Calculated properties

When the surface reaction cod* + O* → cyclo[CH2CH2CHCHCH2CHCHCH]* + OH* on the (100) facet of Rh (cod: 1,5-cyclooctadiene) is calculated with RPBE//rev-vdW-DF2 (remark: a lower path, on which other bonds change too, may exist), the activation barrier from the separately adsorbed reactants is 1.21 eV.

When the reaction Ni(CH2CHCH2)(Cp)* + H* → Ni(Cp)* + CH3CHCH2* on Ni/Si-terminated NiSi(111) precovered with 2.6 H per nm² (in-plane cell area 1.16 nm²) is calculated with RPBE//rev-vdW-DF2 (remark: the layer rearranges into a higher form than its reference, and a lower one may exist; the path may rise further; only an estimate, as no saddle converged), the activation barrier from the separately adsorbed reactants is 0.61 eV.

When the reaction CHC(O)O* + O* → CC(O)O* + OH* on the Ir(100) surface is calculated with rev-vdW-DF2 (remark: this method missed its lab check), the activation barrier from the separately adsorbed reactants is 0.73 eV.

When the reaction MoO2I2* + Al* → MoO2I* + AlI* on Mo(111) is calculated with r2SCAN+rVV10//rev-vdW-DF2 (remark: the same calculation in rev-vdW-DF2 missed its lab check; a bond is so stretched that an adsorbate may be little more than its pieces; the barrier may be far too high, as the path may not begin at the reactant's lowest pose), the activation barrier from the separately adsorbed reactants is 1.16 eV.

We ran rev-vdW-DF2 on cyclo[C(O)CH2CH2CCHCH2CH2CH](ads) + O(ads) → cyclo[C(O)CCH2CH2CHCCH2CH2](ads) + OH(ads) on Pt(111) (remark: this method missed its lab check) and found that its activation barrier from the separately adsorbed reactants is 1.02 eV.

When the reaction Al(C2H5)2* + NiCl2* → Al(C2H5)2Cl* + NiCl* on Al-terminated NiAl(100) is calculated with optB88-vdW//rev-vdW-DF2 (remark: the same calculation in rev-vdW-DF2 missed its lab check), the activation barrier from the separately adsorbed reactants is 0.53 eV.

We ran r2SCAN+rVV10//rev-vdW-DF2 on the reaction Hf(NH)F4* + H* → Hf(NH)F3* + HF* on the Hf/N-terminated HfN(100) surface (remark: the same calculation in rev-vdW-DF2 missed its lab check; freeing the products takes more than this barrier; only an estimate, as no saddle converged; a reactant or product has no intact minimum) and found that its activation barrier from the separately adsorbed reactants is 3.41 eV.

We ran RPBE//rev-vdW-DF2 on the elementary step ZrI4(ads) + AlH3(ads) → AlH3I(ads) + ZrI3(ads) on Al-terminated D0_23 ZrAl3(110) and found that its activation barrier from the separately adsorbed reactants is 0.81 eV.

We ran optB88-vdW//rev-vdW-DF2 on the reaction Cu(hfac)(cod)* + O* → Cu(cod)* + CF3C(O)2CHC(CF3)O* on Cu(111) (cod: 1,5-cyclooctadiene, hfac: hexafluoroacetylacetonate) (remark: the same calculation in rev-vdW-DF2 missed its lab check; the saddle is only one stage's, and another may be higher; a lower minimum lies just before the saddle; DFT didn't follow the whole path; the top lies below the separated reactants or products) and found that its activation barrier from the separately adsorbed reactants is -0.09 eV.

We ran RPBE//rev-vdW-DF2 on the reaction Ru(CH2CHCHCH2)(CO)3* + O* → Ru(CO)3* + CH2CHCHCH2O* on Ru(0001) precovered with 10.1 O per nm² (1.59 nm² cell) (remark: a ligand is bound by another atom than usual; the barrier may be too low, as DFT didn't follow the whole path; a lower path may have been missed; only an estimate, as no saddle converged) and found that its activation barrier from the separately adsorbed reactants is 1.65 eV.

When the reaction Co(EtCp)2* + H* → Co(EtCp)* + EtCpH* on Co(0001) (EtCpH: 1-ethylcyclopentadiene) is calculated with r2SCAN+rVV10//rev-vdW-DF2 (remark: the same calculation in rev-vdW-DF2 missed its lab check; its magnetic state may differ from rev-vdW-DF2's; the path may rise further; an H atom lies under the surface at this top, so a lower path may exist; only an estimate, as no saddle converged), the activation barrier from the separately adsorbed reactants is 1.41 eV.

When the reaction ZrCp2Cl2* + Si* → ZrCp2Cl* + SiCl* on Si-terminated ZrSi2(021) (axes c < a < b) is calculated with rev-vdW-DF2 (remark: this method missed its lab check; the barrier may be far too high, as the path may not begin at the reactant's lowest pose), the activation barrier from the separately adsorbed reactants is 0.76 eV.